First-principles data

According to r2SCAN, Mn replacing Ru at the coincidence heterointerface of RuAl(110) and the N-terminated (111) face of TiN (one solute atom per 1.64 nm², matched at 13:21 surface cells, rotated by 11.3°, TiN strained by 1.7% and -1.2%) (remark: not checked against measurements; an idealized interface, with no sites tried inside the TiN; the host has moments that may be an artifact) has a free-surface segregation energy from a substitutional site in bulk RuAl (negative if bound) (solute on the RuAl fracture surface) of -0.55 eV.